Task: estimate the rev-vdW-DF2 result for CH2CH2I on the (111) surface of platinum.
Answer: smallest bond length between C of the adsorbate and Pt of the surface 2.09 angstrom, smallest bond length between I of the adsorbate and Pt of the surface 2.69 angstrom, maximum C–H bond distance in the adsorbate 1.11 angstrom, C-C bond length of the adsorbed species 1.49 angstrom and d_C–I of the adsorbed species 2.29 angstrom